First-principles data

r²SCAN predicts that a neutral V<sub>Nb</sub> center (site 3 of 3) in rhombohedral TiNb<sub>5</sub>C<sub>3</sub> in No. 146 (36-atom host supercell, chemical potentials taken from the elemental phases) has an energy of formation of 5.09 eV.